Computed values

gas-phase dissociative electron attachment e⁻ + SnH3(vinyl) → SnH2(vinyl) + H⁻ by CCSD(T)//ωB97X-D3(BJ) (remark: not checked against measurements) => Eth (thermochemical, 0 K) 2.48 eV